r2SCAN meta-GGA predicts that MgGa2Ge2O8 in P-3 has a magnetization M of 0.00 μB per atom.